Calculated properties

BeGe20Si10N40 in Pm
functional: r2SCAN meta-GGA
r2SCAN-calculated ε_inf: 4.66

monoclinic Sr2NaSi2PN6 in P2_1/c
functional: r2SCAN meta-GGA
volumetric mass density: 3.86 g/cm3
atomisation energy per atom: 5.00 eV/atom

triclinic Nb12Ga3EuO35F in P1
functional: HSE06 hybrid DFT
calculated band gap: 0.69 eV

trigonal PdNa2C2 in P-3m1
functional: r2SCAN meta-GGA
net spin moment: 0.00 μB per atom

Mg3Ag5 in P-4m2, no spin
functional: r2SCAN meta-GGA
volumetric mass density: 7.14 g/cm3
atomisation energy per atom: 2.59 eV/atom
total DOS at the Fermi energy: 0.299 per eV per atom

tetragonal CuPt in P4/mmm
functional: r2SCAN meta-GGA
mean atomic volume: 13.5 Å³ per atom

orthorhombic Na2TeO4 (sodium tellurate) in Pbam, (1 1 0)-oriented surface
functional: r2SCAN meta-GGA
specific surface energy: 0.66 J m⁻²

trigonal GaZn12Ca5Sb12 (0001) in P-31m
functional: r2SCAN meta-GGA
work function Φ: 4.91 eV

orthorhombic ZnGeN2 in Pna21, element: N
functional: r²SCAN, harmonic
square root of the one-axis MSD of nitrogen atoms at 298 K calculated with the r²SCAN functional: 0.064 angstrom

Pd5S in I4/m, (001) surface, sites: 1
functional: RPA, on RPBE's structures
ΔE_H* (RPA): -0.22 eV

orthorhombic Sn2ZrMg2Se8 in P2_12_12_1
functional: r2SCAN meta-GGA
enthalpy of formation: -0.96 eV/atom

Hf2N in I41/amd, (105) surface
functional: r2SCAN meta-GGA
work function Φ: 3.00 eV

La2Cu2Te3Se in P-1, elements: metals
functional: r2SCAN meta-GGA
remark: another defect is cheaper
formation energy E_f of the most favorable swap defect between two different elements: 1.82 eV

monoclinic Pt3W (1 1 2) in C2/m
functional: r2SCAN meta-GGA
work function Φ: 5.39 eV

trigonal AlFe4Si in P3m1
functional: r2SCAN meta-GGA
enthalpy of formation: -0.15 eV/atom

orthorhombic CaTe2O5 (1 1 1) in Pbcn
functional: r2SCAN meta-GGA
specific surface energy: 0.39 J m⁻²

monoclinic AgLa3O6 in P2/m
functional: r2SCAN meta-GGA
net spin moment: 0.00 μB per atom

trigonal Mo4Hf4B16H in P3m1
functional: r2SCAN meta-GGA
enthalpy of formation: -0.55 eV/atom

orthorhombic GaTeI in Pnma
functional: r²SCAN+D4
interlayer sliding barrier: 2.78 meV/Å^2

tetragonal In2CuPSe2 in I-4m2
functional: r²SCAN+rVV10
volumetric mass density: 5.41 g/cm3
energy relative to competing phases: 12 meV/atom
atomisation energy per atom: 3.53 eV/atom

monoclinic Zr2Pm2O7 (0 1 0) in P2_1
functional: r2SCAN meta-GGA
specific surface energy: 1.17 J m⁻²

SrCaLa2Sb2Te2 in I4/mmm, face: (0 0 1)
functional: r2SCAN meta-GGA
area fraction of {001} facets in the Wulff shape: 34 %

orthorhombic Cu4Ag13Te3I15 (1 2 1) in Pmm2
functional: r²SCAN+rVV10
remark: perhaps lowered by a distortion
specific surface energy: 0.20 J m⁻²

tetragonal MoRb2CsO5 in I4/mcm
functional: r²SCAN+U
enthalpy of formation: -1.91 eV/atom